crystal  system  method  remark  reacting Mo···O separation at the transition state [Å]  reacting Mo···C separation at the transition state [Å]
TiN (100), bare  reaction [C4H7O]* + Mo(CO)6 → [C4H7O]Mo(CO)5* + CO at a full inhibitor layer of butanal (bound by butanal → C4H7O* + ½ H2; 5.6 per nm²), 1.78 nm² of surface per supercell  r²SCAN+rVV10  an unconfirmed saddle  2.87  3.21